{"formula": "two-atom system of uncharged C and Ti in free space", "case": "lowest electronic state found, spin-unrestricted", "xc": "scalar-relativistic ωB97M-V", "remark": "unlike r2SCAN's", "N↑ − N↓ at 0.125 Å separation": 2, "N↑ − N↓ at 0.15 Å separation": 2, "N↑ − N↓ at 0.2 Å separation": 2, "N↑ − N↓ at 0.25 Å separation": 2, "N↑ − N↓ at 0.3 Å separation": 2, "N↑ − N↓ at 0.35 Å separation": 2}
{"formula": "two-atom system of uncharged Fe and Tc in free space", "case": "lowest electronic state found, spin-unrestricted", "xc": "scalar-relativistic r²SCAN", "N↑ − N↓ at 1.3 Å separation": 3, "N↑ − N↓ at 1.4 Å separation": 1, "N↑ − N↓ at 1.5 Å separation": 1, "N↑ − N↓ at 1.6 Å separation": 3, "N↑ − N↓ at 2 Å separation": 7}
{"formula": "two-atom system of uncharged S and Hf in free space", "case": "lowest electronic state found, spin-unrestricted", "xc": "scalar-relativistic CCSD(T)", "remark": "less sure, as one determinant describes the pair poorly; unlike r2SCAN's", "N↑ − N↓ at 1.1 Å separation": 2}
{"formula": "two-atom system of uncharged K and La in free space", "case": "lowest electronic state found, spin-unrestricted", "xc": "scalar-relativistic CCSD(T)", "remark": "unlike r2SCAN's", "N↑ − N↓ at 1.4 Å separation": 2, "N↑ − N↓ at 1.5 Å separation": 2}
{"formula": "two-atom system of uncharged Si and Xe in free space", "case": "lowest electronic state found, spin-unrestricted", "xc": "scalar-relativistic LDA", "remark": "unlike r2SCAN's", "N↑ − N↓ at 0.25 Å separation": 0.00}
{"formula": "two-atom system of uncharged Mn and Ge in free space", "case": "lowest electronic state found, spin-unrestricted", "xc": "scalar-relativistic LDA", "remark": "unlike r2SCAN's", "N↑ − N↓ at 1.4 Å separation": 3}
{"formula": "two-atom system of uncharged Nb and Ag in free space", "case": "lowest electronic state found, spin-unrestricted", "xc": "scalar-relativistic CCSD(T)", "remark": "unlike r2SCAN's", "N↑ − N↓ at 0.5 Å separation": 4}
{"formula": "an isolated pair of neutral Rb and Cd atoms", "case": "lowest electronic state found, spin-unrestricted", "xc": "scalar-relativistic r²SCAN", "N↑ − N↓ at 0.3 Å separation": 3, "N↑ − N↓ at 0.35 Å separation": 1, "N↑ − N↓ at 0.4 Å separation": 3, "N↑ − N↓ at 0.45 Å separation": 5, "N↑ − N↓ at 0.5 Å separation": 3, "N↑ − N↓ at 0.6 Å separation": 3}
{"formula": "two-atom system of uncharged Ni and Pb in free space", "case": "lowest electronic state found, spin-unrestricted", "xc": "scalar-relativistic r²SCAN", "remark": "spin-contaminated, so the true ground state's may differ", "N↑ − N↓ at 2.2 Å separation": 0.00}
{"formula": "an isolated pair of neutral Ne and Nb atoms", "case": "lowest electronic state found, spin-unrestricted", "xc": "scalar-relativistic ωB97M-V", "remark": "unlike r2SCAN's", "N↑ − N↓ at 1.4 Å separation": 3, "N↑ − N↓ at 1.5 Å separation": 3, "N↑ − N↓ at 1.6 Å separation": 3}
{"formula": "two-atom system of uncharged Xe and La in free space", "case": "lowest electronic state found, spin-unrestricted", "xc": "scalar-relativistic PBE0", "remark": "unlike r2SCAN's", "N↑ − N↓ at 0.9 Å separation": 1, "N↑ − N↓ at 1.4 Å separation": 1, "N↑ − N↓ at 3 Å separation": 1, "N↑ − N↓ at 3.25 Å separation": 1, "N↑ − N↓ at 3.5 Å separation": 1, "N↑ − N↓ at 3.75 Å separation": 1}
{"formula": "two-atom system of uncharged Kr and Pt in free space", "case": "lowest electronic state found, spin-unrestricted", "xc": "scalar-relativistic PBE0", "remark": "unlike r2SCAN's", "N↑ − N↓ at 2.6 Å separation": 0.00}